Simulation summary

[PBE] Sc₂CO (P-6m2), neutral copper interstitial defect (Cuᵢ), 32-atom supercell: mean density of states in a window of roughly ±0.4 eV centred on E_F = 0.108 states/eV per atom
[BLYP] In₂SbBi (P4mm), tin substituting for antimony (Sn(Sb)), x_Sn = 25%: mean density of states in a window of roughly ±0.4 eV centred on E_F = 0.419 states/eV per atom
[r2SCAN] TiAl (C2/m), niobium substituting for titanium (Nb(Ti)), 1-in-18 replacement: mean density of states in a window of roughly ±0.4 eV centred on E_F = 0.618 states/eV per atom
[PBEsol] HfWN₂ (P-6m2), oxygen substituting for nitrogen (O(N)), x_O = 25%: mean density of states in a window of roughly ±0.4 eV centred on E_F = 0.403 states/eV per atom
[PBE] PdNi₃Si₄ (Pm), platinum substituting for nickel (Pt(Ni)) (site 1 of 3), x_Pt = 16.7%: mean density of states in a window of roughly ±0.4 eV centred on E_F = 0.312 states/eV per atom
[rVV10] TaSiC₂ (P3m1): mean density of states in a window of roughly ±0.4 eV centred on E_F = 0.357 states/eV per atom
[r2SCAN] W₃Mo₅N₈ (Pm), neutral tungsten on the molybdenum site (W(Mo)) (site 2 of 5), 32-atom supercell: mean density of states in a window of roughly ±0.4 eV centred on E_F = 0.368 states/eV per atom
[r2SCAN+SOC] SnPb₂Ge₃ (I-4m2), neutral germanium on the tin site (Ge(Sn)), 30-atom supercell (remark: doubtful): mean density of states in a window of roughly ±0.4 eV centred on E_F = 0.122 states/eV per atom
[PW91] NbMoN2 (Pmm2), Hf substituting for Nb, 1 in 8: mean density of states in a window of roughly ±0.4 eV centred on E_F = 0.373 states/eV per atom
[r2SCAN] HfTaC₂ (R-3m), neutral carbon vacancy (V(C)) (next to 6 Hf), 32-atom supercell: mean density of states in a window of roughly ±0.4 eV centred on E_F = 0.258 states/eV per atom
[PBEsol] Fe₃Co₂Ni (Cmmm): mean density of states in a window of roughly ±0.4 eV centred on E_F = 0.932 states/eV per atom, spin polarization near the Fermi level = -66.42 %, largest atomic spin magnetic moment = 2.787 μ_B
[r2SCAN] HfTi₂N₃ (Immm): mean density of states in a window of roughly ±0.4 eV centred on E_F = 0.406 states/eV per atom
[r2SCAN] CsCl-type NiAl: mean density of states in a window of roughly ±0.4 eV centred on E_F = 0.420 states/eV per atom
[PBE] spinel NiCo₂S₄, arsenic substituting for sulfur (As(S)), x_As = 12.5%: mean density of states in a window of roughly ±0.4 eV centred on E_F = 0.449 states/eV per atom
[PBE+D3(BJ)] NbWSe₂Te₂ (P3m1), arsenic substituting for selenium (As(Se)) (next to 3 Nb), 1-in-8 replacement: mean density of states in a window of roughly ±0.4 eV centred on E_F = 0.477 states/eV per atom
[LDA] SnGe₂Si₅ (P3m1), gallium substituting for germanium (Ga(Ge)) (next to 1 Ge and 3 Si), 1-in-8 replacement: mean density of states in a window of roughly ±0.4 eV centred on E_F = 0.095 states/eV per atom
[r2SCAN+rVV10] Zr₂CN (R-3m), hafnium substituting for zirconium (Hf(Zr)), 1-in-14 replacement: mean density of states in a window of roughly ±0.4 eV centred on E_F = 0.235 states/eV per atom
[LDA] In₂GaSb₃ (P3m1), neutral indium vacancy (V(In)) (site 1 of 2), 24-atom supercell: mean density of states in a window of roughly ±0.4 eV centred on E_F = 0.374 states/eV per atom
[PBEsol] MnTe (Cmcm), iodine substituting for tellurium (I(Te)), 1-in-16 replacement: mean density of states in a window of roughly ±0.4 eV centred on E_F = 0.606 states/eV per atom, net spin magnetisation per cell = 0.000 μ_B, largest atomic spin magnetic moment = 3.748 μ_B
[r2SCAN] ZnBi (Pbca), lead substituting for bismuth (Pb(Bi)), x_Pb = 6.25% (remark: doubtful): mean density of states in a window of roughly ±0.4 eV centred on E_F = 0.138 states/eV per atom
[PBE] RuPtCu₂Al₈ (C222), neutral platinum on the copper site (Pt(Cu)) (next to 8 Al and 2 Ru), 36-atom supercell: mean density of states in a window of roughly ±0.4 eV centred on E_F = 0.413 states/eV per atom
[r2SCAN] ZrNb3Si2C6 (P3m1): mean density of states in a window of roughly ±0.4 eV centred on E_F = 0.257 states/eV per atom
[vdW-DF2] NbMo₃Se₈ (Pmm2) (remark: doubtful): mean density of states in a window of roughly ±0.4 eV centred on E_F = 0.275 states/eV per atom
[PBEsol] PdNiSi₄ (R-3m): mean density of states in a window of roughly ±0.4 eV centred on E_F = 0.319 states/eV per atom